PET-MAD-S 1.6 (machine-learned potential) gives GeSi2 (P-3m1, No. 164) an average volume per atom of 21.0 Å³/atom.

rev-vdW-DF2 predicts that NbW2Mo3S6Se6 (P-62m, No. 189) (uniaxial strain ε = -3% along [0001]) (remark: doubtful) has a density of states within about 0.4 eV of the Fermi energy of 0.187 states/eV per atom.

LDA predicts that ordered WSe1.5Te0.5 (P3m1, No. 156) has an average volume per atom of 20.6 Å³/atom.

WC predicts that GaAlPSb (I212121, No. 24) (+5.4% shear deformation between [100] and [001]) (remark: doubtful: the gap is so narrow that the bands may be inverted) has an electron effective mass of 0.07 m_e.